DFT results

According to HSE06, hexagonal HgBaO₂ (No. 187) has a magnetization M of 0.00 Bohr magnetons per atom. According to r²SCAN, rhombohedral Sr₃NaSbO₆ (No. 167) has a magnetization M of 0.00 Bohr magnetons per atom. At the r²SCAN level, Mg3Sb (Pm-3m) shows a magnetization M of 0.00 Bohr magnetons per atom. At the r²SCAN level, orthorhombic In₄Tl₂Ho (No. 65) (remark: 4f moments left out) shows a magnetization M of 0.00 Bohr magnetons per atom. According to r2SCAN+rVV10, rhombohedral Th₂GeN₂Te₂ (No. 166) has a magnetization M of 0.00 Bohr magnetons per atom. At the r2SCAN+rVV10 level, Ge3TeI2Br2 (P-3m1) shows a magnetization M of 0.00 Bohr magnetons per atom. At the r2SCAN+rVV10 level, triclinic BiAgLi₂Se₃ (No. 2) shows a magnetization M of 0.00 Bohr magnetons per atom. According to r²SCAN, tetragonal GaNi₂Si₃ (No. 115) has a magnetization M of 0.00 Bohr magnetons per atom. At the r²SCAN level, HgInF4 (P-1) shows a magnetization M of 0.00 Bohr magnetons per atom. According to r2SCAN+rVV10, monoclinic Pb₄TeBr₆ (No. 8) has a magnetization M of 0.00 Bohr magnetons per atom. According to HSE06, 2H-CuAlO2 (P63/mmc) has a magnetization M of 0.00 Bohr magnetons per atom. According to r²SCAN, B2 TaRu (Pm-3m) (remark: the magnetic order is undecided) has a magnetization M of 0.28 Bohr magnetons per atom.